Computed values

r2SCAN+rVV10 predicts that amorphous Si–N–H (57 at.% Si, 13 at.% N and 30 at.% H, ρ = 2.088 g/cm³) (remark: a learned potential made the glass; this method failed its lab check; its conductivities tend to be low) has an Allen–Feldman κ at 100 K of 0.326 W/m-K, an Allen–Feldman κ at 150 K of 0.426 W/m-K, an Allen–Feldman κ at 200 K of 0.487 W/m-K, an Allen–Feldman κ at 250 K of 0.525 W/m-K, an Allen–Feldman κ at 400 K of 0.582 W/m-K and an Allen–Feldman κ at 500 K of 0.599 W/m-K.
r2SCAN+rVV10 predicts that amorphous Si67H33 at 1.836 g/cm³ (remark: a learned potential made the glass; the alloy has partly unmixed; this method failed its lab check; its conductivities tend to be low) has an Allen–Feldman κ at 100 K of 0.289 W/m-K, an Allen–Feldman κ at 150 K of 0.369 W/m-K, an Allen–Feldman κ at 200 K of 0.418 W/m-K, an Allen–Feldman κ at 250 K of 0.448 W/m-K, an Allen–Feldman κ at 400 K of 0.491 W/m-K and an Allen–Feldman κ at 500 K of 0.503 W/m-K.
r2SCAN+rVV10 predicts that amorphous Ge17As10Te73 (remark: a learned potential made the glass; this method failed its lab check; its conductivities tend to be low) has an Allen–Feldman κ at 600 K of 0.124 W/m-K.
r2SCAN+rVV10 predicts that amorphous Si0.89N0.11 (ρ = 2.512 g/cm³) (remark: a learned potential made the glass; this method failed its lab check; its conductivities tend to be low) has an Allen–Feldman κ at 600 K of 0.857 W/m-K.
r2SCAN+rVV10 predicts that amorphous Sn0.43Ga0.36In0.21O1.72 (remark: a learned potential made the glass; this method failed its lab check; its conductivities tend to be low) has an Allen–Feldman κ at 100 K of 0.443 W/m-K, an Allen–Feldman κ at 150 K of 0.590 W/m-K, an Allen–Feldman κ at 200 K of 0.692 W/m-K, an Allen–Feldman κ at 250 K of 0.764 W/m-K, an Allen–Feldman κ at 400 K of 0.877 W/m-K and an Allen–Feldman κ at 500 K of 0.912 W/m-K.
r2SCAN+rVV10 gives amorphous As19Ge31Se50 (remark: a learned potential made the glass; this method failed its lab check; its conductivities tend to be low) an Allen–Feldman κ at 600 K of 0.175 W/m-K.
r2SCAN+rVV10 predicts that amorphous Ta50Si43Ti7 oxide (remark: a learned potential made the glass; this method failed its lab check; its conductivities tend to be low) has an Allen–Feldman κ at 600 K of 0.786 W/m-K.
r2SCAN+rVV10 gives amorphous H40Si30N20O10 at 2.102 g/cm³ (remark: a learned potential made the glass; this method failed its lab check; its conductivities tend to be low) an Allen–Feldman κ at 100 K of 0.304 W/m-K, an Allen–Feldman κ at 150 K of 0.412 W/m-K, an Allen–Feldman κ at 200 K of 0.490 W/m-K, an Allen–Feldman κ at 250 K of 0.552 W/m-K, an Allen–Feldman κ at 400 K of 0.680 W/m-K and an Allen–Feldman κ at 500 K of 0.731 W/m-K.
r2SCAN+rVV10 gives amorphous La0.59Hf0.31Pb0.05Te0.05O1.655 (remark: a learned potential made the glass; this method failed its lab check; its conductivities tend to be low) an Allen–Feldman κ at 600 K of 0.779 W/m-K.
r2SCAN+rVV10 predicts that amorphous Ta0.55Nb0.45O2.5 (remark: a learned potential made the glass; the cells have voids; this method failed its lab check; its conductivities tend to be low) has an Allen–Feldman κ at 600 K of 0.759 W/m-K.
r2SCAN+rVV10 predicts that amorphous Sn50Zn34Al16 oxide (remark: a learned potential made the glass; this method failed its lab check; its conductivities tend to be low) has an Allen–Feldman κ at 100 K of 0.426 W/m-K, an Allen–Feldman κ at 150 K of 0.572 W/m-K, an Allen–Feldman κ at 200 K of 0.675 W/m-K, an Allen–Feldman κ at 250 K of 0.749 W/m-K, an Allen–Feldman κ at 400 K of 0.864 W/m-K and an Allen–Feldman κ at 500 K of 0.899 W/m-K.
r2SCAN+rVV10 gives amorphous (Na2O)0.092(K2O)0.109(BaO)0.123(Al2O3)0.081(SiO2)0.024(P2O5)0.572 (remark: a learned potential made the glass; this method failed its lab check; its conductivities tend to be low) an Allen–Feldman κ at 100 K of 0.280 W/m-K, an Allen–Feldman κ at 150 K of 0.347 W/m-K, an Allen–Feldman κ at 200 K of 0.395 W/m-K, an Allen–Feldman κ at 250 K of 0.430 W/m-K, an Allen–Feldman κ at 400 K of 0.497 W/m-K and an Allen–Feldman κ at 500 K of 0.524 W/m-K.
r2SCAN+rVV10 gives amorphous Si0.61K0.3Mg0.09O1.46 (remark: a learned potential made the glass; the cells have voids; this method failed its lab check; its conductivities tend to be low) an Allen–Feldman κ at 600 K of 0.750 W/m-K.
r2SCAN+rVV10 gives amorphous Sn0.59Mg0.21Si0.2O1.79 (remark: a learned potential made the glass; this method failed its lab check; its conductivities tend to be low) an Allen–Feldman κ at 600 K of 0.880 W/m-K.
r2SCAN+rVV10 gives amorphous AlSiOxNy (Al:Si = 90:10, O:N = 73:27) (remark: a learned potential made the glass; this method failed its lab check; its conductivities tend to be low) an Allen–Feldman κ at 100 K of 0.550 W/m-K, an Allen–Feldman κ at 150 K of 0.885 W/m-K, an Allen–Feldman κ at 200 K of 1.14 W/m-K, an Allen–Feldman κ at 250 K of 1.34 W/m-K, an Allen–Feldman κ at 400 K of 1.66 W/m-K and an Allen–Feldman κ at 500 K of 1.77 W/m-K.
r2SCAN+rVV10 predicts that amorphous Ta0.56Ti0.37Sc0.07O2.245 (remark: a learned potential made the glass; this method failed its lab check; its conductivities tend to be low) has an Allen–Feldman κ at 600 K of 0.940 W/m-K.
r2SCAN+rVV10 gives amorphous Si0.75Zr0.17B0.08O1.96 (remark: a learned potential made the glass; the cells have voids; this method failed its lab check; its conductivities tend to be low) an Allen–Feldman κ at 600 K of 0.893 W/m-K.
r2SCAN+rVV10 predicts that amorphous Zn0.64In0.18Sn0.18O1.27 (remark: a learned potential made the glass; this method failed its lab check; its conductivities tend to be low) has an Allen–Feldman κ at 100 K of 0.464 W/m-K, an Allen–Feldman κ at 150 K of 0.599 W/m-K, an Allen–Feldman κ at 200 K of 0.690 W/m-K, an Allen–Feldman κ at 250 K of 0.752 W/m-K, an Allen–Feldman κ at 400 K of 0.844 W/m-K and an Allen–Feldman κ at 500 K of 0.871 W/m-K.
r2SCAN+rVV10 predicts that amorphous Ge33Se67 (remark: a learned potential made the glass; this method failed its lab check; its conductivities tend to be low) has an Allen–Feldman κ at 600 K of 0.158 W/m-K.
r2SCAN+rVV10 predicts that amorphous Hf44Al29Si17Zr10 oxynitride with 19% N (remark: a learned potential made the glass; this method failed its lab check; its conductivities tend to be low) has an Allen–Feldman κ at 100 K of 0.349 W/m-K, an Allen–Feldman κ at 150 K of 0.498 W/m-K, an Allen–Feldman κ at 200 K of 0.616 W/m-K, an Allen–Feldman κ at 250 K of 0.704 W/m-K, an Allen–Feldman κ at 400 K of 0.856 W/m-K and an Allen–Feldman κ at 500 K of 0.906 W/m-K.
r2SCAN+rVV10 gives amorphous Al76Y12Zr12 oxide (remark: a learned potential made the glass; this method failed its lab check; its conductivities tend to be low) an Allen–Feldman κ at 100 K of 0.491 W/m-K, an Allen–Feldman κ at 150 K of 0.746 W/m-K, an Allen–Feldman κ at 200 K of 0.939 W/m-K, an Allen–Feldman κ at 250 K of 1.08 W/m-K, an Allen–Feldman κ at 400 K of 1.32 W/m-K and an Allen–Feldman κ at 500 K of 1.40 W/m-K.
r2SCAN+rVV10 gives amorphous Si0.5K0.3P0.12Na0.08O1.49 (remark: a learned potential made the glass; this method failed its lab check; its conductivities tend to be low) an Allen–Feldman κ at 600 K of 0.631 W/m-K.
r2SCAN+rVV10 predicts that amorphous As16Se78Te6 (remark: a learned potential made the glass; this method failed its lab check; its conductivities tend to be low) has an Allen–Feldman κ at 600 K of 0.135 W/m-K.
r2SCAN+rVV10 gives amorphous HfSiAlOxNy (Hf:Si:Al = 66:21:13, O:N = 90:10) (remark: a learned potential made the glass; this method failed its lab check; its conductivities tend to be low) an Allen–Feldman κ at 100 K of 0.362 W/m-K, an Allen–Feldman κ at 150 K of 0.503 W/m-K, an Allen–Feldman κ at 200 K of 0.612 W/m-K, an Allen–Feldman κ at 250 K of 0.693 W/m-K, an Allen–Feldman κ at 400 K of 0.831 W/m-K and an Allen–Feldman κ at 500 K of 0.875 W/m-K.
r2SCAN+rVV10 predicts that amorphous C0.72Si0.28 (ρ = 2.176 g/cm³) (remark: a learned potential made the glass; this method failed its lab check; its conductivities tend to be low) has an Allen–Feldman κ at 100 K of 0.401 W/m-K, an Allen–Feldman κ at 150 K of 0.626 W/m-K, an Allen–Feldman κ at 200 K of 0.796 W/m-K, an Allen–Feldman κ at 250 K of 0.921 W/m-K, an Allen–Feldman κ at 400 K of 1.14 W/m-K and an Allen–Feldman κ at 500 K of 1.21 W/m-K.
r2SCAN+rVV10 gives amorphous In0.95Al0.05O1.5 (remark: a learned potential made the glass; this method failed its lab check; its conductivities tend to be low) an Allen–Feldman κ at 100 K of 0.445 W/m-K, an Allen–Feldman κ at 150 K of 0.582 W/m-K, an Allen–Feldman κ at 200 K of 0.676 W/m-K, an Allen–Feldman κ at 250 K of 0.740 W/m-K, an Allen–Feldman κ at 400 K of 0.835 W/m-K and an Allen–Feldman κ at 500 K of 0.863 W/m-K.
r2SCAN+rVV10 gives amorphous In0.61Ge0.25Zr0.14O1.695 (remark: a learned potential made the glass; this method failed its lab check; its conductivities tend to be low) an Allen–Feldman κ at 600 K of 0.857 W/m-K.
r2SCAN+rVV10 gives amorphous SiZrLaOxNy (Si:Zr:La = 66:19:15, O:N = 65:35) (remark: a learned potential made the glass; this method failed its lab check; its conductivities tend to be low) an Allen–Feldman κ at 600 K of 0.974 W/m-K.
r2SCAN+rVV10 predicts that amorphous Ge15S40Se16Te29 (remark: a learned potential made the glass; this method failed its lab check; its conductivities tend to be low) has an Allen–Feldman κ at 600 K of 0.141 W/m-K.
r2SCAN+rVV10 predicts that amorphous Ag5Sb39Se56 (remark: a learned potential made the glass; this method failed its lab check; its conductivities tend to be low) has an Allen–Feldman κ at 100 K of 0.157 W/m-K, an Allen–Feldman κ at 150 K of 0.168 W/m-K, an Allen–Feldman κ at 200 K of 0.173 W/m-K, an Allen–Feldman κ at 250 K of 0.175 W/m-K, an Allen–Feldman κ at 400 K of 0.178 W/m-K and an Allen–Feldman κ at 500 K of 0.178 W/m-K.
r2SCAN+rVV10 gives amorphous AlScOxNy (Al:Sc = 85:15, O:N = 87:13) (remark: a learned potential made the glass; this method failed its lab check; its conductivities tend to be low) an Allen–Feldman κ at 100 K of 0.553 W/m-K, an Allen–Feldman κ at 150 K of 0.872 W/m-K, an Allen–Feldman κ at 200 K of 1.12 W/m-K, an Allen–Feldman κ at 250 K of 1.29 W/m-K, an Allen–Feldman κ at 400 K of 1.59 W/m-K and an Allen–Feldman κ at 500 K of 1.69 W/m-K.
r2SCAN+rVV10 predicts that amorphous Si0.66Al0.12P0.12Y0.1O1.95 (remark: a learned potential made the glass; this method failed its lab check; its conductivities tend to be low) has an Allen–Feldman κ at 100 K of 0.418 W/m-K, an Allen–Feldman κ at 150 K of 0.573 W/m-K, an Allen–Feldman κ at 200 K of 0.680 W/m-K, an Allen–Feldman κ at 250 K of 0.757 W/m-K, an Allen–Feldman κ at 400 K of 0.897 W/m-K and an Allen–Feldman κ at 500 K of 0.950 W/m-K.